Calculated properties

1. hexagonal Ti2NCl [P-6m2, No. 187], (11-20) facet, 4.5 Å thick layer: PET-OMAD-S (machine-learned potential) specific surface energy 1.3 J/m2
2. rhombohedral Sn2GeSi [R3m, No. 160], (11-20) facet, H-terminated 4.2 Å slab: DFT (LDA) film thickness t between the outermost non-hydrogen atom centers 2.279 Å, minimum pair distance r_min (H atoms omitted) 2.377 Å
3. monoclinic Nb2WMo2 [C2/m, No. 12], (1 0 0) facet, 13.0 Å thick layer: DFT-PBEsol mean nearest-neighbour distance 2.656 Å, geometric slab thickness excluding atomic radii 11.41 Å, separation of the closest pair of atoms 2.575 Å
4. Ge4TeSe3, sheet: DFT-HSE06 (remark: doubtful: it includes the strain energy of another functional's geometry) ΔE_mix vs. isostructural 2D GeSe and 2D GeTe 6.719 meV/atom
5. tetragonal CoNi3 [I4/mmm, No. 139], (1 0 0) facet, 5.2 Å thick layer: DFT-PBEsol magnetic moment 1.0 μB/atom
6. InBi, (100)-oriented slab, approx. thickness 12 Å, As instead of the outermost Bi: DFT-PBEsol workfunction 4.3 eV
7. hexagonal Si2CGe [P63mc, No. 186]: DFT-PBEsol density of states within about 0.2 eV of the Fermi energy 0.218 states/eV per atom
8. orthorhombic Ta2O5 [Cmmm, No. 65], N incorporated on the O sublattice (N_{O}) (site 3 of 3), 20% N doping, +0.8% biaxial strain in the (001) plane: DFT-r2SCAN net spin magnetic moment per cell 1 μ_B, largest on-site spin moment 0.569 μ_B